- reaction of water with Si(SiH3)3-Br (a cluster model for silicon previously etched with a halogen) that breaks the Si-Br bond in aqueous solution, 4 further explicit waters, in pure water, associative path: r²SCAN-D4/SMD//B3LYP-D4 (remark: this method missed its lab check; no saddle was found, so a constrained structure stands in for it) Gibbs energy of activation Δ‡G for TS1 measured from the isolated reactants (formation of the Si-O bond, 25 °C) 37.9 kJ/mol